Calculated properties

At the r2SCAN level, Al on La's site next to N on O's site in hexagonal La2O3 (space group P-3m1) (charge +4, at a 4-fold site of O, C1 symmetry, local vibrational mode: the 2nd highest of 6, an asymmetric O-N-O stretch) shows a mode kinetic energy fraction on the defect N of 0.62, a modal KE fraction (O neighbour, 1.37 Å from defect N) of 0.21, a modal KE fraction (O neighbour, 1.34 Å from defect N) of 0.15 and an angle between the c axis and the displacement of the defect N atom of 47 deg.